Calculated properties

α-Al2O3, Co interstitial (Co(i)), net spin 1 μB at charge 0 and 0 μB at charge -1 by DD-r2SCAN (remark: one charge is never the lowest (negative U)) => mass-weighted displacement ΔQ between charge states 0 and -1 7.51 amu^½ Å, maximum atomic displacement between charge states 0 and -1 0.75 Å
cubic diamond (C), substitutional Ni dopant (NiC), net spin 3 μB at charge -1 and 2 μB at charge -2 by DD-r2SCAN => mass-weighted displacement ΔQ between charge states -1 and -2 0.95 amu^½ Å, maximum atomic displacement between charge states -1 and -2 0.10 Å
4H-CSi, carbon divacancy (VC–VC), on the hexagonal site of C and the quasi-cubic site of C, net spin 1 μB at charge +3 and 0 μB at charge +2 by HSE06 (remark: the pair isn't bound at some charges) => mass-weighted displacement ΔQ between charge states +3 and +2 4.19 amu^½ Å, maximum atomic displacement between charge states +3 and +2 0.66 Å
α-quartz O2Si, Cd replacing Si (CdSi), net spin 1 μB at charge +1 and 0 μB at charge 0 by r2SCAN (remark: it has rearranged away from the named sites; the same atoms are lower as another defect) => mass-weighted displacement ΔQ between charge states +1 and 0 3.32 amu^½ Å, maximum atomic displacement between charge states +1 and 0 0.23 Å
beta-N4Si3, Si-site vacancy (VSi), net spin 2 μB at charge 0 and 1 μB at charge -1 by HISS => mass-weighted displacement ΔQ between charge states 0 and -1 1.00 amu^½ Å, maximum atomic displacement between charge states 0 and -1 0.10 Å
wurtzite GaN (space group P63mc, hexagonal), vacancy–H complex (V(N)–H(i)), net spin 0 μB at charge +2 and 1 μB at charge +1 by HISS (remark: one charge is never the lowest (negative U)) => mass-weighted displacement ΔQ between charge states +2 and +1 3.07 amu^½ Å, maximum atomic displacement between charge states +2 and +1 0.82 Å
monoclinic HfO2, Nb–vacancy complex (NbHf–VO), on the O site with 3 Hf neighbours at a mean 2.08 Å, net spin 1 μB at charge +2 and 0 μB at charge +1 by HISS => mass-weighted displacement ΔQ between charge states +2 and +1 4.15 amu^½ Å, maximum atomic displacement between charge states +2 and +1 0.18 Å
diamond cubic Si, As–Se complex (AsSi–SeSi), net spin 0 μB at charge +1 and 1 μB at charge 0 by r2SCAN (remark: depends on the cell's size) => mass-weighted displacement ΔQ between charge states +1 and 0 0.62 amu^½ Å, maximum atomic displacement between charge states +1 and 0 0.05 Å